Simulation summary

Task: estimate the HSE06 hybrid DFT result for N at an interstitial site (N_i) in β-silicon carbide (3C polytype, charge +2, spin 1/2, about C2v symmetry, nucleus: C with 4 Si at 1.84 to 1.90 Å, 3.66 Å from the atom with the most spin, mean of 4 alike).
Answer: ¹³C hyperfine tensor eigenvalue with the smallest absolute value 4.25 MHz, principal ¹³C hyperfine coupling constant of intermediate magnitude 4.27 MHz, principal ¹³C hyperfine coupling constant of largest magnitude 12.2 MHz and core contribution to A_iso(¹³C) -2.47 MHz